Calculated properties

HSE06 predicts that orthorhombic Cu₂Se₂SiTe₂Zn in Fmm2 has an a-axis lattice constant of 8.090 angstrom, a lattice parameter b of 8.257 angstrom, a length of lattice vector c of 11.55 angstrom, a density of 5.457 g/cm3, a mean distance to the closest neighbouring atom of 2.429 angstrom and a mean interatomic distance between copper and its 4 nearest neighbouring atoms of 2.503 angstrom.
PBEsol predicts that tetragonal Co₄W in I4/m has an a-axis lattice constant of 5.627 angstrom, a length of lattice vector c of 3.511 angstrom, a density of 12.53 g/cm3, a mean distance to the closest neighbouring atom of 2.446 angstrom and a mean interatomic distance between tungsten and its 12 nearest neighbouring atoms of 2.520 angstrom.
HSE06 predicts that substitutional Pb on the Mg site (PbMg) (site 1 of 2) in clinoenstatite-type magnesium metagermanate (Pb doping level: 8.33%) has an a-axis lattice constant of 9.724 angstrom, a lattice parameter b of 9.155 angstrom, a length of lattice vector c of 5.216 angstrom, a mean distance between the dopant and its 6 nearest neighbours of 2.411 angstrom and a relative change in mean atomic volume of 4.158 %.
r²SCAN predicts that tetragonal Al₁₁Hf₅ in P4mm has an a-axis lattice constant of 4.043 angstrom and a length of lattice vector c of 16.95 angstrom.
HSE06 gives orthorhombic gallium trifluoride in Cmcm an a-axis lattice constant of 7.247 angstrom, a lattice parameter b of 12.46 angstrom and a length of lattice vector c of 7.388 angstrom.
r²SCAN gives substitutional P on the Te site (PTe) (site 4 of 5) in triclinic Te₅Ti₃ in P1̄ (on 1 of 20 sublattice sites) an a-axis lattice constant of 6.688 angstrom, a lattice parameter b of 7.517 angstrom, a length of lattice vector c of 9.298 angstrom, a mean distance between the dopant and its 4 nearest neighbours of 2.485 angstrom and a relative change in mean atomic volume of -1.445 %.
r²SCAN gives substitutional Sn on the Si site (SnSi) in tetragonal LaMgPdSi₂ in I4̄m2 (on 1 of 10 sublattice sites) an a-axis lattice constant of 4.256 angstrom, a length of lattice vector c of 10.94 angstrom, a mean distance between the dopant and its 5 nearest neighbours of 2.724 angstrom and a relative change in mean atomic volume of 2.481 %.
r²SCAN gives In2AlN2As in P3m1 an a-axis lattice constant of 3.680 angstrom and a length of lattice vector c of 9.022 angstrom.
r²SCAN predicts that Sr substituting for La in rhombohedral LaGaO3 in R-3c (1 in 8) has an a-axis lattice constant of 5.537 angstrom, a length of lattice vector c of 13.32 angstrom, a mean distance between the dopant and its 3 nearest neighbours of 2.507 angstrom and a relative change in mean atomic volume of -0.030 %.
r²SCAN predicts that substitutional Al on the Ga site (AlGa) in tetragonal GaNbZn₂ in P4/mmm (on 1 of 8 sublattice sites) has an a-axis lattice constant of 3.875 angstrom, a length of lattice vector c of 3.992 angstrom, a mean distance between the dopant and its 12 nearest neighbours of 2.761 angstrom and a relative change in mean atomic volume of 0.062 %.
HSE06 predicts that substitutional W on the Sn site (WSn) in tetragonal strontium orthostannate in P4₂/ncm (on 1 of 4 sublattice sites) has an a-axis lattice constant of 5.761 angstrom, a length of lattice vector c of 12.43 angstrom, a mean distance between the dopant and its 6 nearest neighbours of 2.034 angstrom and a relative change in mean atomic volume of -0.618 %.
r²SCAN predicts that monoclinic Cd₃S₃SeZn in Cm has an a-axis lattice constant of 15.28 angstrom, a lattice parameter b of 4.093 angstrom and a length of lattice vector c of 7.131 angstrom.